First-principles data

formula & system & method & remark & core-level Zr 3d5/2 binding-energy shift (relative to the substrate's own line) [eV] \\
\hline
hydroxylated monoclinic ZrO$_2$ ($\bar{1}$11) facet with 4.5 μ-OH groups per nm² & surface Zr atom (bonded to 6 O, and to Cl of the adsorbate; 1.6 Å below the adsorbate-free surface's top heavy atom) beside the adsorbed product of the step O-H* + TaCl5 → O-TaCl4* + HCl, 0.75 nm⁻² coverage & HSE06 ΔSCF on r2SCAN+rVV10 geometries & its lab check passed, but had no case like this; the product may have lower forms; less sure for a transition metal in a compound & -0.21 \\